{"formula": "Nb5 S2 Se1 Te1", "sg": "Cm", "xc": "DFT-PBEsol", "average bond length from Se to its 6 closest atoms [Å]": 2.704, "average bond length from Te to its 6 closest atoms [Å]": 2.838}